Computed values

According to r²SCAN, BeP (space group C2/m) has a density of 2.707 g/cm³, a mean distance to the nearest neighbour of 2.196 Å, a lattice constant a of 9.484 Å, a lattice constant b of 3.221 Å, a lattice constant c of 3.413 Å and a β of the conventional cell of 109.7 °.

According to DFT-LDA, LiHTe (space group Ama2) has a lowest optical phonon at the zone centre (negative if imaginary) of 53.87 cm⁻¹, a mean electronic relative permittivity of 4.545 and a long-wavelength refractive index (mean over directions) of 2.132.